DFT results

## Ba2AuSb (Fm-3m)
DFT-PBEsol results
average volume per atom: 33 Å^3/atom

## Cd3Hg2Se2Te3 (R3m)
Stillinger-Weber (force field) results
bulk modulus B_0: 46 GPa